Computed values

With the Wannier-Mott model (on r2SCAN's masses and permittivity), we obtain for Zn$_2$NF (space group Pmc2$_1$, No. 26) an exciton radius in the hydrogenic Wannier-Mott model of 12.5 angstrom and a Wannier-Mott exciton binding energy of 0.131 eV. Calculations on Na$_2$ScIO$_6$ (space group R$\bar{3}$, No. 148) with DFT (r2SCAN) yield a cell volume per atom of 12 A^3/atom. With r2SCAN+rVV10, for the best-conducting or the mean polarisation, we obtain for Zr2Rh (space group I4/mcm) an E$_{pl}$ of the lowest plasmon mode (best-conducting or average polarization) of 10.35 eV. With DFT (r2SCAN), we obtain for ScCoAl$_5$ (space group P4/mmm, No. 123) a ρ(300 K) for 8 nm × 8 nm wire from r2SCAN of 21.1 μΩ cm. With PBEsol, from the optical spectrum, we obtain for BaPdSb$_3$ (space group Pm$\bar{3}$m, No. 221) (wavelength: 532, thickness: 10) an intraband plasma frequency of 5.08 eV. Calculations on CsHgCl3 (space group P4/mbm) with DD-r2SCANH with spin-orbit coupling yield an energy by which the lowest direct gap exceeds the band gap with the DD-r2SCANH functional of 0.89 eV. Calculations on Zn$_2$W$_3$O$_8$ (space group P6$_3$mc, No. 186) with DFT (r2SCAN) yield a cell volume per atom of 11 A^3/atom. Calculations on C15 NaPt$_2$ (space group Fd$\bar{3}$m, No. 227) with DFT (r2SCAN) yield a flat-surface solar absorptance of 30 %, a plasmonic figure of merit −ε′/ε″ at 633 nm of 0.77, an optical reflectance for 633 nm light of 74 %, a luminous transmittance in daylight (10 nm film) of 21 %, a reflectance contrast between polarisations at 633 nm of 0 points and an intermediate-to-maximum principal plasma frequency ratio of 1.